DFT results

Q: What does r2SCAN give for monoclinic Ca8Au2N3 [C2/m, No. 12]?
A: The electric field gradient (EFG) Vzz at gold nuclei is 5.00 ×10²¹ V/m², the quadrupole asymmetry parameter for gold is 0.17, the magnitude of the Au quadrupole coupling constant is 66.2 MHz and the highest Au NQR frequency is 33.3 MHz.

Task: estimate the r2SCAN result for tetragonal Cu4CdZnSn2S8 [P-42m, No. 111].
Answer: m_pol (holes) 0.83 m_e

Q: What does r2SCAN+rVV10 give for tetragonal NaHg2InS4 [I-42m, No. 121]?
A: The magnitude of the Hg quadrupole coupling constant is 66.6 MHz and the highest Hg NQR frequency is 33.3 MHz.

Task: estimate the r2SCAN+rVV10 with HSE06 band edges result for an Al_{Te} center in tetragonal AuAlTe2 [P4_2/m, No. 84] (remark: further charges may be stable; From another starting structure this defect rearranged the whole cell, so a lower form exists, its energies are upper limits, and its levels may be wrong).
Answer: (3-/2-) level's depth below the conduction band minimum 0.21 eV

Q: What does r2SCAN + SOC give for tetragonal TiMnCo2 [P4/mmm, No. 123]?
A: The local orbital moment on Mn for spin quantisation along the c axis is 0.016 μB, the Ti orbital moment for magnetization along the a axis is -0.015 μB and the Mn orbital moment for magnetization along the a axis is 0.014 μB.

Q: What does r2SCAN give for rhombohedral Y2CrIr3 [R-3m, No. 166] (remark: With all its spins parallel, the crystal lies 25 meV per spin above this order in r2SCAN, which is far less than in the model. So its spins don't follow the model, and none of these values can be relied on)?
A: The Néel point is 205 K, the mean-field transition temperature TMF is 321 K and the spin wave (SW) bandwidth WSW is 91 meV.

Task: estimate the r2SCAN + SOC result for Ca2CrNbO6 [Fm-3m].
Answer: magnetic anisotropy energy density -0.017 MJ/m³

Task: estimate the r2SCAN+rVV10 result for monoclinic CsAuSiS3 [C2/m, No. 12].
Answer: electric field gradient (EFG) Vzz at gold nuclei -57.9 ×10²¹ V/m² and quadrupole asymmetry parameter for gold 0.01

Task: estimate the r2SCAN with HSE06 band edges result for a Ge_{Cd} center in wurtzite-derived CdGeN2 (in equilibrium with the phases into which the crystal would decompose) (remark: further charges may be stable).
Answer: defect formation energy at mid-gap -0.32 eV

Q: What does r2SCAN give for orthorhombic CaIrGa4 [Cmcm, No. 63]?
A: The magnitude of the Ir quadrupole coupling constant is 228 MHz and the highest Ir NQR frequency is 125 MHz.

Q: What does r2SCAN with HSE06 band edges give for a Gd_{La} center in tetragonal LaYZn2As2O2 [P4mm, No. 99] (in the growth that favours it most)?
A: The defect formation energy at mid-gap is -0.07 eV.

Q: What does r2SCAN + SOC give for rhombohedral Mn2RhN [R-3m, No. 166]?
A: The μ_orb of Mn (spins ∥ [0.50 1 0]) is 0.010 μB, the μ_orb of Rh (spins ∥ [0.50 1 0]) is 0.010 μB, the μ_orb of N (spins ∥ [0.50 1 0]) is -0.002 μB, the μ_orb of Mn (spins ∥ [−0.11 −0.21 1]) is 0.004 μB, the μ_orb of Rh (spins ∥ [−0.11 −0.21 1]) is -0.001 μB and the μ_orb of N (spins ∥ [−0.11 −0.21 1]) is -0.001 μB.

Q: What does r2SCAN+rVV10 with HSE06 band edges give for a Mn_{Ge} center in cubic Sc2GeSe4 [Fd-3m, No. 227] (in the growth that favours it most) (remark: Its formation energy is below zero at every Fermi level, so either the crystal takes up this defect in bulk, or a competing phase that would limit it isn't listed)?
A: The energy of formation for net charge 0 with the electron chemical potential at the VBM is -0.56 eV.

Task: estimate the r2SCAN+rVV10 shifted to the HSE06 gap result for Cu2PuBr8 [C2/m].
Answer: direct optical absorption coefficient α at λ = 589 nm 30 per μm

Task: estimate the r2SCAN+rVV10 with HSE06 band edges result for a Tb_{Rb} center in monoclinic RbTi2Br9 [P2/c, No. 13] (in equilibrium with the phases into which the crystal would decompose) (remark: further charges may be stable).
Answer: energy of formation for net charge 0 with the electron chemical potential at the VBM 1.43 eV

Task: estimate the r2SCAN result for the 197Au Mössbauer spectrum of NbAuAl [P-6m2].
Answer: quadrupole splitting ΔEQ of Au 1.25 mm/s, electric field gradient (EFG) Vzz at gold nuclei 11.7 ×10²¹ V/m² and quadrupole asymmetry parameter for gold 0.00

Task: estimate the r2SCAN+rVV10 with HSE06 band edges result for a bilayer with HfS3 on top of BiITe.
Answer: conduction band step from the bottom layer to the top layer 0.129 eV

Q: What does r2SCAN + SOC give for hexagonal Ti2Fe3Ir [P6_3/mmc, No. 194]?
A: The local orbital moment on Ti for spin quantisation along the c axis is -0.076 μB, the local orbital moment on Ir for spin quantisation along the c axis is 0.095 μB, the Ti orbital moment for magnetization along the a axis is -0.064 μB and the Ir orbital moment for magnetization along the a axis is 0.027 μB.

Task: estimate the r2SCAN+U+rVV10 shifted to the HSE06 gap result for tetragonal K4W2OCl10 [I4/mmm, No. 139].
Answer: optical constant n at 589 nm 1.61

Q: What does r2SCAN + SOC give for electrons in Sb2Te5 [C2/m] (remark: The undoped crystal's own electrons and holes change the coefficient by 10 μV/K or more up to 10¹⁹ per cm³ at 600 K and up to 10¹⁹ at 900 K, and the second set's often at heavier doping and lower temperature too. Those values hang on the gap, and on giving electrons and holes the same relaxation time. r2SCAN usually makes a gap too narrow. HSE06 gives these bands a gap of 0.49 eV)?
A: The max. power factor/τ (T = 600 K) is 30 ×10¹⁰ W/(m K² s) and the max. power factor/τ (T = 900 K) is 51 ×10¹⁰ W/(m K² s).

Task: estimate the DD-RSH-CAM result for a Cr_{Zn} center in hexagonal Ca2CuZn2P3 [P6_3/mmc, No. 194].
Answer: (1-/0) level relative to the valence band maximum 0.19 eV and (1-/0) level's depth below the conduction band minimum 0.75 eV

Task: estimate the r2SCAN + SOC result for Ni6Cu5Zn [Immm].
Answer: magnetic anisotropy energy density 0.036 MJ/m³ and magneto-crystalline anisotropy energy E_MCA 0.0050 meV per magnetic atom

Task: estimate the r2SCAN with HSE06 band edges result for an O_{i} center in monoclinic CuNb3O8 [P2_1/c, No. 14] (remark: further charges may be stable).
Answer: ZPL (h⁺ capture at q = -2) 0.98 eV

Q: What does HSE06 + SOC give for rhombohedral Ba2RhTeO6 [R-3m, No. 166]?
A: The undoped c-axis Seebeck coefficient at 900 K is -179 uV/K.